Simulation summary

[r2SCAN] tetragonal As2GeS2Te2 (I-4m2, No. 119), with the lattice vectors of GeSb2S2Te2: computed bandgap energy = 0.0 eV
[HSE06@PBE] α-calcium hydride, under biaxial strain of -1.6% in the (010) plane: computed bandgap energy = 4.1 eV